Computed values

adsorbate-free Mo (110) facet, surface Mo atom (bonded to H and 10 Mo, and to Si of the adsorbate; level with the adsorbate-free surface's top heavy atom; one of 2 alike) beside reacted SiH3 (split into SiH (on Mo) and 2 × H (on Mo)), coverage 0.89 per nm² / r2SCAN on r2SCAN+rVV10 geometries (remark: other products may be lower) / Bader charge on Mo in the ground state: 0.15 e / Bader charge on core-ionised Mo, counting the hole's positive charge: -0.33 e / highest minus lowest initial-state Mo 3d5/2 core-level shift (CLS) among like atoms: 0.23 eV